Simulation summary

Compound, Symmetry, Case, Theory, Remark, Result
Y2TiPd9, P4/mmm, "point defect Y_{i}⁰, 24-atom cell, μi = μi(pure element)", r²SCAN, doubtful: the cell's symmetry or starting geometry may have kept it from a lower structure, E_f 5.70 eV
LaTa2Ru3, P4/mmm, "(110) surface, 6.6 Å film", GGA-PBEsol, -, vacuum work function 3.88 eV
NbNi2Te2Se, P2_1/m, "2D sheet, 1 layer thick", r²SCAN+D3(BJ), -, density of electronic states g(E) within roughly 0.2 eV on either side of the Fermi level 0.413 states/eV per atom
CdHg4STe4, Imm2, "(010) surface, 11.3 Å film", Stillinger-Weber (force field), -, γ_surf 0.44 J m-2